Compound; Symmetry; Functional; Result
Hf2Se3; P21/m; DFT-r2SCAN; "second-order elastic constant C44 51.5 GPa; second-order elastic constant C55 43.0 GPa; second-order elastic constant C66 33.9 GPa; second-order elastic constant C15 -0.5 GPa; second-order elastic constant C25 11.7 GPa; second-order elastic constant C35 18.5 GPa"
spinel CdLu2S4; -; DFT-r2SCAN; "second-order elastic constant C11 94.7 GPa; second-order elastic constant C12 60.0 GPa; second-order elastic constant C44 34.5 GPa"
AuLa2PdZn4; Amm2; DFT-r2SCAN; "second-order elastic constant C11 91.2 GPa; second-order elastic constant C12 77.6 GPa; second-order elastic constant C13 52.7 GPa; second-order elastic constant C22 131 GPa; second-order elastic constant C23 59.3 GPa; second-order elastic constant C33 145 GPa"
CaIrSn2; Cmcm; DFT-r2SCAN; "second-order elastic constant C44 46.7 GPa; second-order elastic constant C55 76.6 GPa; second-order elastic constant C66 40.4 GPa"